Crystal	Symmetry	Theory	Volume per atom [Å3/atom]
CaSrBa₂S₄	P2/m, No. 10	DFT (PBEsol)	28.0